DFT results

crystal; symmetry; method; result
Ba3AgTl2; Cmmm; DFT (r2SCAN); "ε″ (interband, 3 eV) 6.6; ε″ (interband, 5 eV) 3.5"
TiIr7; Fm-3m; DFT (r2SCAN); calculated band gap E_g 0.00 eV
NiCo8Si4B2; No. 121; DFT (r2SCAN); "number of 2p electrons per boron atom in filled states 2.7; B 2p-band center vs. E_F (occupied states) -5.43 eV"
Sc2CuSeS3; No. 166; DFT (r2SCAN); "intraband plasma frequency 2.64 eV; r.m.s. Fermi speed 3.61 ×10⁵ m/s; product of resistivity and mean free path 27.0 ×10⁻¹⁶ Ω m²; minimum plasma energy ħω_p 2.54 eV; maximum Drude plasma frequency 2.69 eV; electrical resistivity times electron mean free path (ρ·λ) for transport along the best axis 26.1 ×10⁻¹⁶ Ω m²"
NiAg2F5; No. 55; r2SCAN+U; "maximum ρλ over the transport axes 329 ×10⁻¹⁶ Ω m²; spin polarization of the current -100 %"
Ti3SbN; No. 12; DFT (r2SCAN); "orbital-resolved DOS at E_F for Ti 3d (eV⁻¹ per Ti atom) 0.82; orbital-resolved DOS at E_F for Sb 5s (eV⁻¹ per Sb atom) 0.018; orbital-resolved DOS at E_F for Sb 5p (eV⁻¹ per Sb atom) 0.11; orbital-resolved DOS at E_F for N 2p (eV⁻¹ per N atom) 0.050"
VTa2C2; No. 166; DFT (r2SCAN); "elastic tensor component C11 511 GPa; elastic tensor component C12 123 GPa; elastic tensor component C13 166 GPa; elastic tensor component C33 513 GPa; elastic tensor component C44 160 GPa; elastic tensor component C14 -26.1 GPa"
BaAsO2Cl; Cmcm; r2SCAN shifted to the HSE06 gap; "RI (long-wavelength limit) 1.90; electronic dielectric constant 3.60; optical constant n at 589 nm 1.93; optical birefringence (λ → ∞) 0.150; Δn at 589 nm 0.160; V-number 35"